First-principles data

Crystal; Symmetry; Case; Method; Remark; Result
gaseous ClF2; -; name: chlorine difluoride; binary-encounter-Bethe (BEB) theory on G0W0 levels//ωB97X-D3(BJ); not checked against measurements; "σ_ion (total, electron impact, 200 eV) 4.95 Å²; σ_ion (total, electron impact, 500 eV) 3.18 Å²; σ_ion (total, electron impact, 1000 eV) 2.00 Å²"
bare α-Al2O3(1-102); -; ordered monolayer of the thiol C8H18S (R-SH → RS* + H*, R = octyl, H* on a surface anion), 4.11 molecules per nm², 1 per cell; rev-vdW-DF2; "this kind of calculation missed its lab check; such changes were mostly too negative"; work function shift relative to the uncoated surface, from the vacuum potential step in the absence of band bending 0.23 eV
monoclinic gallium sesquioxide; -; point defect Ir_Ga, at the Ga site with 6 O neighbors (average distance 2.00 Å), spin moment 1 μB in the +1 charge state and 0 μB in the 0 charge state; HISS; such values missed their lab check; "vertical optical emission energy, conduction band to defect, charge +1 before capture 1.71 eV; E_opt (vertical), electron photoionization to the conduction band from charge 0 3.43 eV"
HfSiO4; I41/amd; Mn on Hf's site, charge 0, spin 3/2, about C2v symmetry, nucleus: O with 1 Si at 1.64 Å, 1 Mn at 2.10 Å and 1 Hf at 2.27 Å, 2.1 Å from the atom with the most spin, mean of 2 alike; HSE; -; "¹⁷O hyperfine coupling (Axx + Ayy + Azz)/3 -4.66 MHz; uniaxial hyperfine constant b of the oxygen-17 nucleus (A∥ = a + 2b) 1.83 MHz; ¹⁷O CQ -4.78 MHz; η_EFG 0.88; Voronoi spin population of the atom -0.001 electrons; l = 0 projected spin population in the atom's PAW sphere 0.001 electrons"
F on N's site with added H near the interface of Al2O3 on GaN(0001); -; d = 0.4 Å into GaN, interface 1: Ga-polar GaN(0001)/Al2O3; HSE; "one site in one model; shallow levels aren't counted; includes a wider rearrangement of the stack"; "stable charge state q at EF = EV (GaN) 3 e; stable charge state for the Fermi level at the GaN conduction band minimum -1 e"
copper dialuminide (CuAl2); I4/mcm; Sc diffusing by the vacancy mechanism, substitutional on the Al site, paired with V_Al; optB86b-vdW on r²SCAN geometries; "not checked against measurements; an upper bound; activation energies built on it missed their lab check"; "migration barrier within the (110) plane 1.59 eV; upper bound on the barrier to 3D long-range migration, Em 2.28 eV; energy of the highest solute–vacancy exchange transition state above the lowest-energy solute–vacancy pair 1.43 eV"
gas-phase adduct of W(NH2)3Cl2 with NH3 preceding protonolysis to W(NH2)4Cl and HCl; -; total electron spin 1/2; PW6B95-D3(BJ)//ωB97X-D3(BJ); "not checked against measurements; strong spin-orbit coupling is left out"; enthalpy minus the summed enthalpies of the isolated reactants, all at 298 K -66.9 kJ/mol
first transition state in the aqueous cleavage of the Si-H bond of Si(GeH3)3-H (a cluster model of SiGe) by OH⁻ with N(CH3)4⁺; -; "3 further explicit waters, etchant at 1 mol/L, its parts already together, associative path; at this point: Si-O forms"; B3LYP-D4/C-PCM; -; "d(Si–H) for the bond to the leaving group 1.481 Å; modulus of the imaginary frequency ωi 113 cm-1; internuclear distance of the nascent Si–O bond 2.433 Å; angle θ between the incipient bond and the bond to the leaving group (LG) 75 degrees"
aluminium nitride (AlN); -; (Zr_Al + H_i) complex, charge 0, Cs symmetry, local vibrational mode: the 3rd highest of 3; HSE06 at r²SCAN's lattice; -; harmonic wavenumber ν̃ 1272 cm-1
Co at the Σ9 (114)[1-10] symmetric tilt grain boundary in fcc Rh; -; on Rh sites, solute coverage 0.82 atoms/nm²; LDA + Landauer transport; "the same calculation in r2SCAN missed its lab check on pure metals' clean boundaries; what a magnetic solute adds depends strongly on the functional; may not be converged"; "specific resistance for spin-up electrons 0.866 fΩ m²; RA of the spin-down channel alone 0.847 fΩ m²"
rutile GeO2; P42/mnm; Gd on Ge's site; r²SCAN with HSE06 band edges + a polaron self-interaction correction; this method missed its lab check on levels; "zero-phonon energy for electron capture at a centre of charge 0 2.91 eV; lattice relaxation energy for electron capture by the 0 charge state 1.10 eV; average vibrational quantum for electron capture by a centre of charge 0 63 meV; Huang–Rhys factor S (lower bound, electron capture, q = 0) 17.6; classical activation energy for non-radiative electron capture by a centre of charge 0 0.74 eV; photoluminescence linewidth at room temperature for recombination of a conduction-band electron with the defect in charge state 0 0.68 eV"
single adatom of Pd on a one-layer-thick WSe2 sheet; -; -; transition-state theory on r²SCAN+rVV10; this method missed its lab check on barriers; "hop frequency per pathway in the easiest direction at 25 °C 7.3e+06 s⁻¹; hop frequency per pathway in the easiest direction at 100 °C 1.1e+08 s⁻¹; hop frequency per pathway in the easiest direction at 250 °C 2.3e+09 s⁻¹; hop frequency per pathway in the easiest direction at 400 °C 1.3e+10 s⁻¹"
hydroxylated monoclinic HfO2(-111), with 2.3 terminal OH and 2.3 bridging OH per nm², after adding 3.1 HF per nm²; -; one impact of a neutral 25 eV Ar atom, impinging along the normal, aimed 0.1 Å from the highest Hf, with the line 0.69 Å from an F atom 0.3 Å over the top and 0.10 Å from an Hf atom 1.6 Å under the top, surface at 0 K, depths below the host's highest atom (above it negative); r²SCAN molecular dynamics; "the total energy wasn't well conserved; one trajectory, not a mean"; "total kinetic energy of the slab atoms after 58.3 fs 14.07 eV; total kinetic energy of the slab atoms after 96.4 fs 10.62 eV; total kinetic energy of the slab atoms after 118.4 fs 7.96 eV; total kinetic energy of the slab atoms after 140.4 fs 8.08 eV; total kinetic energy of the slab atoms after 181.6 fs 5.94 eV; total kinetic energy of the slab atoms after 221.9 fs 7.01 eV"
amorphous InGaZnO_x (In/Ga/Zn molar ratio 1/4/1); -; "Ga atom (bonded to 4 O; 2.21 Å from the defect) at an O vacancy (charge 0; the missing O was bonded to 3 Ga; nearest metals Ga at 2.2 Å, Ga at 2.3 Å, Ga at 2.3 Å, Zn at 2.8 Å and Ga at 3.1 Å)"; r²SCAN; "such values missed their lab check; a learned potential made the glass; includes a lasting rearrangement of the glass"; "⁷¹Ga quadrupole coupling C_Q (eQV_zz/h) 24.9 MHz; quadrupolar asymmetry 0.50"
NiCp(NO) adsorbed on Al/Ni-terminated NiAl(110) precovered with 6.4 CH3 per nm²; -; slab cell with a surface area of 0.94 nm²; rev-vdW-DF2; -; "longest Ni-C bond length in the adsorbate 2.23 Å; largest C-C bond length inside the adsorbate 1.44 Å; Ni–N bond length in the adsorbate 1.83 Å; N–O bond length in the adsorbate 1.48 Å"
amorphous indium-zinc oxide (1:1 In:Zn); -; "In atom (bonded to 6 O; 2.90 Å from the defect) at interstitial H (charge +1; as a hydroxyl; nearest metals Zn at 2.2 Å, In at 2.6 Å, In at 2.7 Å, In at 2.7 Å and In at 2.9 Å)"; r²SCAN; "not checked against measurements; a learned potential made the glass; without the cell's charged background, about 0.2 eV higher per unit of positive charge; with the core hole its sign may differ"; "In 1s BE shift (initial state only) vs. mean In BE of the defect-free film 0.52 eV; initial-state ΔBE(In 1s) vs. the same atom without the defect 0.02 eV"
zinc-blende ZnS(110), with one H2S for each top Zn, a third of them split into SH and H; -; "surface Zn atom (bonded to 3 S, and to O of the adsorbate; 2.2 Å below the adsorbate-free surface's top heavy atom) beside reacted O3 (split into HO2 (with H from the slab, on S) and HOS (with SH from the slab, on Zn)), coverage 0.82 per nm²"; PBEsol ΔSCF on r²SCAN+rVV10 geometries; "its lab check passed, but had no case like this; the surface is metastable, as it has a lower form; its calibration, in a metal, may not carry over; other products may be lower"; BE(Zn 2p3/2) relative to E_vac of the surface prior to adsorption (single-line experimental calibration) 1026.82 eV
GaAlSb2; P-4m2; point defect Cd_Al, ordered alloy; r²SCAN+rVV10 with HSE06 band edges; this method missed its lab check; "most positive stable charge state 0.00 e; lower end of the stable charge-state range -1 e"
ferroelectric Pca2_1 Hf0.5Zr0.5O2(001) film sandwiched between O-terminated RuO2(100) electrodes under short-circuit conditions; -; 8 cation planes thick, ordered alloy, rutile RuO2 strained to fit the film, abrupt single-domain model, polarization counted from cubic fluorite, with 1/2 O removed and 1/2 N added for each outermost cation at its top interface, at the bottom electrode; LDA on r²SCAN+rVV10 geometries; "the same calculation in r2SCAN+rVV10 missed its lab check; an electrode reconstructed; sensitive to spin; includes any change in the interface's bonding"; change in electron Schottky barrier height on polarization reversal (P away from minus toward the electrode) 1.69 eV
the reaction CH2C(O)CHCCH* → CH2CCHCCH* + O* on Al/Ir-terminated IrAl(110) precovered with 11.7 Al per nm²; -; 1.02 nm² cell; optB88-vdW//rev-vdW-DF2; the same calculation in rev-vdW-DF2 missed its lab check on clean surfaces' barriers; ΔETS relative to the clean surface (gas-phase reference for both) -1.43 eV
AlN in the flat-layer P6_3/mmc-type hexagonal structure (planarity imposed), with Ca on 8.33% and Sn on 8.33% of cation sites; -; unstressed, disorder represented by a single Al40Ca4Sn4N48 quasirandom cell; GGA-PBEsol; not checked against measurements; "lattice parameter a 3.388 Å; lattice constant c 4.293 Å"
HCHO* → CH2* + O* on Mo(110) precovered with 2.9 (CH3)3CN/nm²; -; slab cell with a surface area of 1.75 nm²; RPBE//rev-vdW-DF2; the clean surface's cell may differ in width; ΔETS relative to the clean surface (gas-phase reference for both) 0.56 eV
In3AlAs4; P-43m; point defect Sr_Al, ordered alloy; HSE; -; "nearest-neighbour distance dNN of Sr (neighbour: As), charge 0 2.92 Å; distance of the Sr atom from the lattice site, charge 0 0.60 Å; nearest-neighbour distance dNN of Sr (neighbour: As), charge -1 2.90 Å; distance of the Sr atom from the lattice site, charge -1 0.41 Å"
amorphous In-Ga oxide (In:Ga = 2:1); -; O atom (neighbours Ga at 1.87 Å (which has 4 O), Ga at 1.95 Å (4 O), Ga at 1.97 Å (5 O), In at 2.44 Å (6 O)), defect-free, quenched sample 7, 1 eV broadening, energy scale calibrated to ZnO's measured peak; r²SCAN with a full core hole; "not checked against measurements; a learned potential made the glass"; "O K-edge XANES peak height (absolute cross section, peak 1 of 2) 1.03 Mb; O K-edge absorption cross section at the 2nd of 2 peaks 1.21 Mb"
diamond (carbon); -; (Be_C + Sn_C) complex, minimum-energy configuration at every charge state; HSE; -; "(1−/0) defect level above the top of the valence band 4.96 eV; pressure dependence of the (0/-1) level above EV, d(ET − EV)/dP 13 meV/GPa; d(EC − ET)/dp, 0/-1 level -8 meV/GPa"
germanium (Ge); -; (Si_Ge + F_i) complex, at the measured lattice, charge -1, C3v symmetry, local vibrational mode: the 2nd highest of 2, 2-fold degenerate; GGA-PBEsol; "the cell may be too small; may depend on the cell's size and k-points"; harmonic wavenumber ν̃ 397 cm-1
the product complex of the gas-phase protolysis W(CH3O)2F4 + CH3OH → W(CH3O)3F3 + HF; -; singlet; r²SCAN-D4//ωB97X-D3(BJ); not checked against measurements; enthalpy minus the summed enthalpies of the isolated reactants, all at 298 K -23.0 kJ/mol
Se vacancy with added F near the interface of amorphous HfO2 on monolayer WSe2; -; defect depth 1.6 Å from interface 1, host monolayer WSe2; HSE06+D3(BJ); "one site in one model; shallow levels aren't counted; includes a wider rearrangement of the stack; its depth differs with its charge"; charge state with the lowest formation energy for EF at the CBM of ML WSe2 -3 e
gaseous BCl2(OPh); -; name: dichloro(phenoxy)borane; binary-encounter-Bethe (BEB) theory on G0W0 levels//ωB97X-D3(BJ); not checked against measurements; "σ_ion (total, electron impact, 70 eV) 23.0 Å²; σ_ion (total, electron impact, 100 eV) 22.4 Å²; σ_ion (total, electron impact, 200 eV) 17.8 Å²; σ_ion (total, electron impact, 500 eV) 10.4 Å²; σ_ion (total, electron impact, 1000 eV) 6.30 Å²"
formation of IrH2(CH3O)(PF3)3 from IrH(PF3)3 and CH3OH by gas-phase oxidative addition; -; -; PW6B95-D3(BJ)//ωB97X-D3(BJ); "the same calculation in ωB97M-V missed its lab check on transition metals' reaction enthalpies; a species has a lower, rearranged form; strong spin-orbit coupling is left out; a species is a high-lying triplet, not what would really form"; enthalpy of reaction at 298 K 252.6 kJ/mol
amorphous indium-gallium oxide (1:2 In:Ga); -; "O atom (bonded to 1 In and 2 Ga; 2.90 Å from the defect) at interstitial H (charge +1; as a hydroxyl; nearest metals Ga at 2.3 Å, Ga at 2.4 Å, In at 2.5 Å, Ga at 3.0 Å and In at 3.0 Å)"; r²SCAN; "not checked against measurements; a learned potential made the glass; without the cell's charged background, about 0.2 eV higher per unit of positive charge; with the core hole its sign may differ"; "O 1s BE shift (initial state only) vs. mean O BE of the defect-free film -0.42 eV; initial-state ΔBE(O 1s) vs. the same atom without the defect 0.18 eV"
substitutionally In-doped MgZnO2 (Pmc21, 6.25% of Zn sites, 1.3×10²¹ cm⁻³); -; ordered alloy, periodic dopants in charge state q = 0, undoped lattice parameters from r2SCAN, w/o SOC; TASK on r²SCAN geometries; not checked against measurements; impurity potential seen by electrons 1.26 eV from EC at a crystal momentum transfer of 0.74 Å⁻¹ (rms matrix element × V_cell) 220 eV Å³